amorphous Nb₂O₅ network, reaction Nb-O + H2 → Nb-H + H-O of one molecule with one Nb-O bond, one Nb–O bond, d = 3.99 Å, picked to give a low TS energy, attacked Nb with CN(O) = 6, leaving O with CN(Nb) = 2, angles to the bond 55° and 167°, before the molecule approaches; r2SCAN+rVV10 (remark: a learned potential made the glass); partial charge of the attacked niobium from Bader analysis: 2.81 e; partial charge (Bader) on the leaving O: -1.05 e